At the r2SCAN level, Sr2MgPt3As4 (space group P-4m2) shows a mean Sr Bader volume of 18.3 Å³, a mean Mg Bader volume of 6.3 Å³, a mean Pt Bader volume of 24.4 Å³ and a mean As Bader volume of 22.3 Å³.
At the r2SCAN level, Ba4Pd2PtO10 (space group P21/c) shows a mean Ba Bader volume of 23.3 Å³, a mean Pd Bader volume of 11.1 Å³, a mean Pt Bader volume of 12.2 Å³ and a mean O Bader volume of 13.2 Å³.
At the r2SCAN level, La2Pd5Cu2In (space group P4/mbm) shows a mean La Bader volume of 20.0 Å³, a mean Pd Bader volume of 19.6 Å³, a mean Cu Bader volume of 12.6 Å³ and a mean In Bader volume of 19.4 Å³.
At the r2SCAN level, Mg5InGa2 (space group Imm2) shows a mean Mg Bader volume of 8.9 Å³, a mean In Bader volume of 47.9 Å³ and a mean Ga Bader volume of 35.9 Å³.